{"compound": "MoTe2", "space_group": "P-6m2", "system": "Sc substituting for Mo (site 2 of 3), 1 in 12", "method": "r2SCAN meta-GGA", "remark": "doubtful: the moment doesn't fit the electron count, so bands are partly filled on this k-mesh", "net spin moment of the cell [μB]": 1.875, "largest spin moment on one atom [μB]": 0.684}
{"compound": "rock-salt YN", "system": "ruthenium incorporated on the yttrium sublattice, 6.25% Ru", "method": "DFT (PBEsol)", "net spin moment of the cell [μB]": 1, "largest spin moment on one atom [μB]": 0.502}
{"compound": "cubic Sr2MgSO6", "space_group": "Fm-3m", "system": "silver incorporated on the magnesium sublattice, 1 in 4", "method": "PBEsol+D3(BJ)", "remark": "doubtful", "net spin moment of the cell [μB]": 0.091, "largest spin moment on one atom [μB]": 0.007}
{"compound": "tetragonal BaZrO3", "space_group": "I4/mcm", "system": "calcium incorporated on the zirconium sublattice, 25% Ca", "method": "TASK", "net spin moment of the cell [μB]": 2, "largest spin moment on one atom [μB]": 0.312}
{"compound": "monoclinic ordered Cd0.6Zn0.4S0.2Se0.8", "space_group": "Cm", "system": "neutral vacancy on the cadmium sublattice (next to 3 S and 1 Se), 30-atom cell", "method": "r2SCAN meta-GGA", "remark": "doubtful: the moment doesn't fit the electron count, so bands are partly filled on this k-mesh", "net spin moment of the cell [μB]": 1, "largest spin moment on one atom [μB]": 0.382}
{"compound": "monoclinic ScAl2B3N6", "space_group": "Cm", "system": "tin incorporated on the aluminum sublattice (site 2 of 2), 1 in 6", "method": "AM05", "remark": "doubtful", "net spin moment of the cell [μB]": 0.001, "largest spin moment on one atom [μB]": 0.000}
{"compound": "monoclinic BaWO4", "space_group": "C2/c", "system": "nickel incorporated on the tungsten sublattice, 1 in 4", "method": "r2SCAN meta-GGA", "net spin moment of the cell [μB]": 4, "largest spin moment on one atom [μB]": 1.529}
{"compound": "CsMnF4", "space_group": "P4/n", "system": "neutral F vacancy (3-fold site), 24-atom cell", "method": "r2SCAN+rVV10", "net spin moment of the cell [μB]": 17, "largest spin moment on one atom [μB]": 4.124}
{"compound": "D022 VPt3", "system": "cadmium incorporated on the vanadium sublattice, 1 in 8", "method": "DFT (PBEsol)", "remark": "doubtful: the cells may be in different spin or electronic states, so their differences needn't come from the stated change", "net spin moment of the cell [μB]": 0.068, "largest spin moment on one atom [μB]": 0.711}
{"compound": "monoclinic MgMn4O8", "space_group": "C2", "system": "sulfur incorporated on the oxygen sublattice (site 4 of 4), 1 in 16", "method": "HLE17", "net spin moment of the cell [μB]": 0.004, "largest spin moment on one atom [μB]": 3.830}
{"compound": "Cr2MnZnF8", "space_group": "C2/m", "system": "neutral F vacancy (next to 1 Cr and 1 Mn), 24-atom cell", "method": "r2SCAN meta-GGA", "remark": "not the ground state", "net spin moment of the cell [μB]": 25, "largest spin moment on one atom [μB]": 4.380}
{"compound": "monoclinic GaAl4B3N8", "space_group": "Cm", "system": "neutral vacancy on the nitrogen sublattice (site 2 of 8), 32-atom cell", "method": "r2SCAN+D4", "net spin moment of the cell [μB]": 1, "largest spin moment on one atom [μB]": 0.145}
{"compound": "Sr2AlNbO6", "space_group": "Fm-3m", "system": "Ir substituting for Nb, 1 in 4", "method": "MS-PBEl", "net spin moment of the cell [μB]": 2, "largest spin moment on one atom [μB]": 1.073}
{"compound": "tetragonal Sr5Bi2O2", "space_group": "P4/mmm", "system": "scandium incorporated on the strontium sublattice (12-fold site), 1 in 20", "method": "DFT (PBEsol)", "remark": "doubtful", "net spin moment of the cell [μB]": 0.500, "largest spin moment on one atom [μB]": 0.116}
{"compound": "tetragonal MgGeP2", "space_group": "I-42d", "system": "vanadium incorporated on the magnesium sublattice, 1 in 8", "method": "r2SCAN meta-GGA", "net spin moment of the cell [μB]": 3.004, "largest spin moment on one atom [μB]": 2.333}
{"compound": "Li4HF3", "space_group": "Pm-3m", "system": "O substituting for F, 1 in 12", "method": "DFT (PBEsol)", "net spin moment of the cell [μB]": 1, "largest spin moment on one atom [μB]": 0.380}
{"compound": "monoclinic K2NaTlI4", "space_group": "P2/m", "system": "tellurium incorporated on the iodine sublattice (next to 3 K, 2 Na and 1 Tl), 1 in 16", "method": "DFT (PBEsol)", "net spin moment of the cell [μB]": 1, "largest spin moment on one atom [μB]": 0.340}
{"compound": "B8 BaO", "system": "arsenic incorporated on the oxygen sublattice, 1 in 24", "method": "N12", "net spin moment of the cell [μB]": 1, "largest spin moment on one atom [μB]": 0.290}
{"compound": "ordered In0.75Ga0.25Te0.125Se0.875", "system": "neutral gallium on the selenium site (site 4 of 7) in a sheet, 32-atom cell", "method": "DFT (PBEsol)", "remark": "doubtful", "net spin moment of the cell [μB]": 0.333, "largest spin moment on one atom [μB]": 0.054}
{"compound": "pyrite-type PtN2", "system": "niobium incorporated on the platinum sublattice, 1 in 8", "method": "DFT (PBEsol)", "net spin moment of the cell [μB]": 0.999, "largest spin moment on one atom [μB]": 0.635}
{"compound": "orthorhombic ordered AlP0.25As0.75", "space_group": "Pmn21", "system": "titanium incorporated on the aluminum sublattice (site 3 of 4), 1 in 16", "method": "DD-RSH-CAM", "net spin moment of the cell [μB]": 1, "largest spin moment on one atom [μB]": 0.855}
{"compound": "Ba3MoO6", "space_group": "R-3", "system": "F substituting for O (site 1 of 2), 1 in 24", "method": "DFT (PBEsol)", "remark": "doubtful", "net spin moment of the cell [μB]": 0.484, "largest spin moment on one atom [μB]": 0.092}
{"compound": "tetragonal NaBa4CuC2O10", "space_group": "I-42m", "system": "neutral vacancy on the barium sublattice, 36-atom cell", "method": "r2SCAN meta-GGA", "net spin moment of the cell [μB]": 2, "largest spin moment on one atom [μB]": 0.496}
{"compound": "hexagonal Ba3AlN3", "space_group": "P63/m", "system": "neutral vacancy on the barium sublattice, 42-atom cell", "method": "DFT (PBEsol)", "remark": "doubtful: the moment doesn't fit the electron count, so bands are partly filled on this k-mesh", "net spin moment of the cell [μB]": 1.216, "largest spin moment on one atom [μB]": 0.225}
{"compound": "tetragonal KMnCl3", "space_group": "I4/mcm", "system": "neutral vacancy on the chlorine sublattice (2-fold site), 30-atom cell", "method": "HSE06 hybrid DFT", "remark": "doubtful", "net spin moment of the cell [μB]": 0.000, "largest spin moment on one atom [μB]": 4.505}
{"compound": "β-Bi2Ti4O11", "system": "germanium incorporated on the bismuth sublattice, 1 in 6", "method": "TM", "net spin moment of the cell [μB]": 1, "largest spin moment on one atom [μB]": 0.333}
{"compound": "monoclinic Ba2LaNbO6", "space_group": "C2/m", "system": "arsenic incorporated on the oxygen sublattice (5-fold site), 1 in 24", "method": "r2SCAN+rVV10", "net spin moment of the cell [μB]": 1, "largest spin moment on one atom [μB]": 0.449}
{"compound": "rhombohedral K2SrSnBr6", "space_group": "R3", "system": "tellurium incorporated on the bromine sublattice (site 2 of 2), 16.7% Te", "method": "PBEsol+D3(BJ)", "remark": "doubtful", "net spin moment of the cell [μB]": 0.500, "largest spin moment on one atom [μB]": 0.320}
{"compound": "alpha-cristobalite SiO2", "space_group": "P41212", "system": "neutral Si vacancy, 24-atom cell", "method": "PBEsol+SOC", "net spin moment of the cell [μB]": 4, "largest spin moment on one atom [μB]": 0.772, "largest orbital moment on one atom, in size [μB]": 0.002}
{"compound": "zinc-blende ZnSe", "system": "platinum incorporated on the zinc sublattice, 1 in 16", "method": "OFR2", "net spin moment of the cell [μB]": 2, "largest spin moment on one atom [μB]": 0.817}
{"compound": "orthorhombic BaSi2", "system": "chlorine incorporated on the silicon sublattice (site 1 of 3), 3.12% Cl", "method": "r2SCAN meta-GGA", "net spin moment of the cell [μB]": 1, "largest spin moment on one atom [μB]": 0.124}
{"compound": "rhombohedral KAcSeTe", "space_group": "R3m", "system": "iodine incorporated on the selenium sublattice, 1 in 7", "method": "r2SCAN meta-GGA", "remark": "doubtful", "net spin moment of the cell [μB]": 0.205, "largest spin moment on one atom [μB]": 0.011}